calcium selenide (CaSe2) (Pa-3) was studied in r2SCAN+rVV10, where its formation energy from the elements equals -1.46 eV atom⁻¹. Within r2SCAN+rVV10, Tl3I2Br (Immm) is found to have a splitting of the top two valence bands of 0.49 eV.